DFT results

PET-OMat-S (machine-learned potential) run on CaPdGa (P2₁/c), (100) in-plane biaxial strain of +2% finished: energy relative to the unstrained cell = 3.382 meV/atom, mean in-plane stress, positive in tension = 1.216 GPa
MEAM (force field) run on CrCo₈ (I4/mmm), uniaxial strain ∥ [100]: +2.4% finished: energy relative to the unstrained cell = 3.943 meV/atom, uniaxial stress, positive in tension = 4.651 GPa
DFT-r2SCAN run on scheelite-type BaMoO₄ (I4₁/a), (001) in-plane biaxial strain of -3% finished: energy relative to the unstrained cell = 11.34 meV/atom, mean in-plane stress, positive in tension = -3.631 GPa
DFT-r2SCAN run on SrMg₂Hg₆ (Immm), under biaxial strain of +3.6% in the (001) plane, other dimensions fixed (remark: doubtful) finished: energy relative to the unstrained cell = 15.18 meV/atom
DFT-PBEsol run on ordered Cd₀.₂₅Hg₀.₇₅S (R3m), uniaxial strain ∥ [1-100]: +0.8% finished: energy relative to the unstrained cell = 0.208 meV/atom, uniaxial stress, positive in tension = 0.368 GPa
rVV10 run on 1T-PtS₂ (P-3m1), sheared by +3.38% between the [1-100] and [0001] axes finished: energy relative to the unstrained cell = 1.761 meV/atom, shear stress = 0.845 GPa
r²SCAN+D3(BJ) run on In2B3N4As (Imm2), +1.5% biaxial strain in the (001) plane finished: energy relative to the unstrained cell = 5.200 meV/atom, mean in-plane stress, positive in tension = 4.895 GPa
AM05 run on stannite Cu₂HgSnSe₄ (I-42m), (001) in-plane biaxial strain of -1% finished: energy relative to the unstrained cell = 0.875 meV/atom, mean in-plane stress, positive in tension = -0.556 GPa
PET-OMAD-S (machine-learned potential) run on Sc2Au2Zn3 (C2/m), -1.2% biaxial strain in the (100) plane finished: energy relative to the unstrained cell = 2.149 meV/atom, mean in-plane stress, positive in tension = -1.704 GPa
DFT-PBEsol run on Hf₆NiGa₂ (P-62m), uniaxial strain ∥ [0001]: -1.5% (remark: doubtful) finished: energy relative to the unstrained cell = 2.247 meV/atom
DFT-r2SCAN run on Hf₃C₂Sb (P6₃/mmc), (0001) in-plane biaxial strain of -1.5% (remark: doubtful) finished: energy relative to the unstrained cell = 7.832 meV/atom
SevenNet-l3i5 (machine-learned potential) run on Mn₃P (I-4), uniaxial strain ∥ [001]: -0.8% finished: energy relative to the unstrained cell = 0.256 meV/atom, uniaxial stress, positive in tension = -0.894 GPa
HSEsol run on Pt₇Ni (Fm-3m), uniaxial strain ∥ [111]: -3% (remark: doubtful: the cells may be in different spin or electronic states, so their differences needn't come from the stated change) finished: energy relative to the unstrained cell = -54.04 meV/atom, uniaxial stress, positive in tension = -10.24 GPa
CHGNet 0.3.0 (machine-learned potential) run on CoNi₅Cu₄ (P4/mmm), uniaxial strain ∥ [100]: -0.8% finished: energy relative to the unstrained cell = 0.334 meV/atom, uniaxial stress, positive in tension = -1.262 GPa
DFT-PBEsol run on In₅GaAs₂Sb₄ (Pm), uniaxial strain ∥ [010]: -0.5% finished: energy relative to the unstrained cell = 0.207 meV/atom, uniaxial stress, positive in tension = -0.378 GPa
SevenNet-l3i5 (machine-learned potential) run on MnP-type VS, uniaxial strain ∥ [100]: +1.6% finished: energy relative to the unstrained cell = 1.430 meV/atom, uniaxial stress, positive in tension = 2.131 GPa